Calculated properties

Task: estimate the PBEsol result for monoclinic AlAs₄Ga₆Sb₃ in Cm.
Answer: lattice parameter along the a axis 7.182 angstrom, lattice parameter b 4.147 angstrom and lattice parameter c 23.79 angstrom

Task: estimate the r2SCAN result for Si incorporated on the Be sublattice in tetragonal BeO in P4₂/mnm (sublattice concentration 1/16).
Answer: lattice parameter along the a axis 4.717 angstrom, lattice parameter c 2.691 angstrom, average bond length at the dopant site (4 nearest neighbors) 1.945 angstrom and change in average atomic volume 4.738 %

Q: What does r2SCAN give for Ga incorporated on the Si sublattice (8-fold site) in hexagonal LaRh₆Si₄ in P6̄m2 (sublattice concentration 1/12)?
A: The lattice parameter along the a axis is 7.016 angstrom, the lattice parameter c is 3.819 angstrom, the average bond length at the dopant site (8 nearest neighbors) is 2.586 angstrom and the change in average atomic volume is 0.551 %.

Task: estimate the r2SCAN+D3(BJ) result for Bi substituting for Te (site 4 of 4) in HfSnTe4 in Cmc21 (1 in 24).
Answer: lattice parameter along the a axis 4.031 angstrom, lattice parameter b 16.45 angstrom, lattice parameter c 11.44 angstrom, average bond length at the dopant site (3 nearest neighbors) 3.018 angstrom and change in average atomic volume -0.536 %

Task: estimate the r2SCAN result for orthorhombic C₃OZr₄ in Cmmm.
Answer: lattice parameter along the a axis 6.645 angstrom, lattice parameter b 9.349 angstrom and lattice parameter c 3.305 angstrom

Q: What does PBEsol give for Al incorporated on the Ni sublattice in rhombohedral Ni₃S₃Zr in R3̄ (sublattice concentration 1/12)?
A: The lattice parameter along the a axis is 6.280 angstrom, the lattice parameter c is 17.98 angstrom, the average bond length at the dopant site (4 nearest neighbors) is 2.269 angstrom and the change in average atomic volume is 1.399 %.

Q: What does r2SCAN give for W substituting for Hf in AlB2-type HfB2 in P6/mmm (1 in 8)?
A: The lattice parameter along the a axis is 3.121 angstrom, the lattice parameter c is 3.451 angstrom, the average bond length at the dopant site (12 nearest neighbors) is 2.479 angstrom and the change in average atomic volume is -1.808 %.

Q: What does r2SCAN give for trigonal Ba₃In₂O₉W in P3̄m1?
A: The lattice parameter along the a axis is 5.891 angstrom and the lattice parameter c is 7.215 angstrom.